DFT results

As measured, TiO2 (anatase, I41/amd) has a smallest direct gap of 3.5 eV. Calculations on alpha-PbO2-type TiO2 with HSE06 yield a computed E_g (direct) of 4.122 eV.
Calculations on ZnAlInSe4 (zinc aluminum indium selenide) [I-4, #82] with PET-OMAD-S (machine-learned potential) yield an arithmetic mean of the Voigt and Reuss shear moduli of 21.32 GPa, a Hill Young's modulus E_H of 53.44 GPa, an elastic stiffness coefficient c11 of 54.16 GPa, an elastic stiffness coefficient c12 of 31.81 GPa, an elastic stiffness coefficient c13 of 25.07 GPa and an elastic stiffness coefficient c33 of 53.13 GPa.
Calculations on ordered W0.5Mo0.5GeSi [P4mm, #99] with r2SCAN yield a density of states within about 0.2 eV of the Fermi energy of 0.097 states/eV per atom, an arithmetic mean of the Voigt and Reuss shear moduli of 177.4 GPa, a Hill Young's modulus E_H of 412.2 GPa, an elastic stiffness coefficient c11 of 394.7 GPa, an elastic stiffness coefficient c12 of 108.7 GPa and an elastic stiffness coefficient c13 of 89.99 GPa.
Calculations on epsilon-TiH2 with r2SCAN yield a density of states within about 0.2 eV of the Fermi energy of 0.339 states/eV per atom, an isotropically averaged Drude plasma energy of 3.236 eV, an in-plane Drude plasma frequency of 3.174 eV, a c-axis Drude plasma frequency of 3.359 eV, a direction-averaged ρλ of 16.05 10⁻¹⁶ Ω m² and a resistivity–mean free path product in the basal plane of 16.68 10⁻¹⁶ Ω m².